Simulation summary

1. tetragonal Cd4Fe3Ru (P4/mmm): PET-OMat-S (machine-learned potential) (remark: without LO-TO splitting) highest optical phonon frequency at Γ 201 cm⁻¹
2. orthorhombic Sc4BaO7 (Pmmn): SevenNet-l3i5 (machine-learned potential) (remark: without LO-TO splitting) highest optical phonon frequency at Γ 675 cm⁻¹
3. CrPd2Rh (P4/mmm): PET-OMat-S (machine-learned potential) (remark: without LO-TO splitting) highest optical phonon frequency at Γ 224 cm⁻¹
4. rhombohedral CuCo9WTa (R3m): PBEsol (remark: without LO-TO splitting) highest optical phonon frequency at Γ 286 cm⁻¹